[GFN1-xTB (tight binding)] Zr4S5Se2Te (P3m1), at 8 GPa (remark: doubtful: it relaxed to a cell whose proportions differ from the given one's by over 8%): computed band-gap energy = 0.00 eV
[SOGGA] Sc₅Sb₄Se (I4/m), at the lattice parameters of Sc₅Sb₄Te: computed band-gap energy = 0.00 eV
[LDA] ScBi2SeS3Cl (Cm), -0.75% biaxial strain in the (001) plane (remark: doubtful: a label or description may not fit the structure that was computed): computed band-gap energy = 1.51 eV
[optPBE-vdW] Sn₃PtNi₁₂ (P4/mmm): computed band-gap energy = 0.00 eV
[TPSS] LaRuCoSi₂ (I-4m2): computed band-gap energy = 0.00 eV
[HSE12] CaO, (110) plane strained biaxially by -3.6%: computed band-gap energy = 5.64 eV [observed: unstrained CaO (Fm-3m): band gap 7.03 eV]
[r2SCAN] Tl₂HgSnS₄ (C2): computed band-gap energy = 1.76 eV
[DD-PBE0] Ca3Ga2O6 (I4/mmm): computed band-gap energy = 3.93 eV
[HSE06] CaZnBiSb (I4/mmm), (100) plane strained biaxially by +1%: computed band-gap energy = 0.00 eV
[HSE06] TiNb2Ru4Al (R-3m), R-3m order with 100% unlike pairs: computed band-gap energy = 0.00 eV
[PBEsol] Sc₆PtSe₂ (P-62m), at the lattice parameters of Sc₆PtTe₂: computed band-gap energy = 0.00 eV
[HSE06] TaPd₇ (C2/m): computed band-gap energy = 0.00 eV
[HSE06] Ca4Hf3O10 (I4/mmm): computed band-gap energy = 5.14 eV
[r²SCANh] Bi₂Ge₂O₇ (Fd-3m): computed band-gap energy = 3.73 eV
[PBEsol] Ta₅Bi (Cmmm): computed band-gap energy = 0.00 eV
[PBEsol+DMFT] Mn6FeGaN2 (Fm-3m): computed band-gap energy = 0.00 eV
[PBEsol+D3(BJ)] CaAuAs (P-6m2), +2.4% uniaxial strain along [1-100], other dimensions held: computed band-gap energy = 0.00 eV
[TM] SiC (P21/m), at 2.5 GPa: computed band-gap energy = 0.00 eV [observed: SiC (3C) at ambient pressure: band gap 2.3 eV (indirect; same value listed for 0 K and room temperature)]
[PBEsol] TiPtSn (P6₃/mmc): computed band-gap energy = 0.00 eV
[r2SCAN] ScAuSe₂ (R-3m): computed band-gap energy = 0.75 eV
[HSE06] LaPd₂ (Fd-3m): computed band-gap energy = 0.00 eV
[HSE06+D3(BJ)] AgAuBr₄ (C2/m): computed band-gap energy = 1.02 eV
[HSE06+D3(BJ)] HfV2SnS8 (P2/m), spins ferromagnetic: computed band-gap energy = 0.00 eV
[HSE06] In₄AlSb₄As (I-4m2): computed band-gap energy = 0.51 eV